Simulation summary

formula & symmetry & case & theory & calculated min. direct gap [eV] \\
\hline
YAgSe$_{2}$ & P3m1, No. 156 & cell parameters taken from YAgS$_{2}$ & HSE & 2.919 \\